DFT results

## orthorhombic H₅NCl₂ in Imm2
LDA results
softest optical mode frequency at q = 0 (negative if unstable): 87.34 cm⁻¹

## beta-HgS in F-43m, +1% uniaxial strain along [001]
r2SCAN results
softest optical mode frequency at q = 0 (negative if unstable): 155.8 cm⁻¹

## orthorhombic Mg₂CdPd₃Zn₂ in Immm
HSE06 results
softest optical mode frequency at q = 0 (negative if unstable): 74.74 cm⁻¹

## HgTe in P3221, +2% biaxial strain in the (11-20) plane
r2SCAN results
softest optical mode frequency at q = 0 (negative if unstable): 20.08 cm⁻¹

## half-Heusler HfCoBi in F-43m
LDA results
softest optical mode frequency at q = 0 (negative if unstable): 155.1 cm⁻¹

## Ba2Rh2Si3Ge3 in C2
PET-OMAD-S (machine-learned potential) results
softest optical mode frequency at q = 0 (negative if unstable): 80.41 cm⁻¹

## tetragonal CdSn₃S₄ in P4/mmm
r2SCAN results
softest optical mode frequency at q = 0 (negative if unstable): -85.90 cm⁻¹

## trigonal SrInGa in P3m1
HSE06 results
remark: doubtful: it relaxed to a cell whose proportions differ from the given one's by over 8%
softest optical mode frequency at q = 0 (negative if unstable): 47.41 cm⁻¹

## cubic LiNi₂Sb in Fm-3m
PBEsol results
softest optical mode frequency at q = 0 (negative if unstable): 147.9 cm⁻¹

## trigonal Hg₄Zn₂S₃Se₃ in P3m1, -2.25% biaxial strain in the (0001) plane, other dimensions held
PET-OMAD-S (machine-learned potential) results
softest optical mode frequency at q = 0 (negative if unstable): 11.96 cm⁻¹

## RbCrF6 in R-3, -3.6% biaxial strain in the (0001) plane
MACE-MPA-0 (machine-learned potential) results
softest optical mode frequency at q = 0 (negative if unstable): 40.99 cm⁻¹

## monoclinic ordered Hf₀.₅Zr₀.₅SeTe in C2/m
HSE06+D3(BJ) results
softest optical mode frequency at q = 0 (negative if unstable): 55.70 cm⁻¹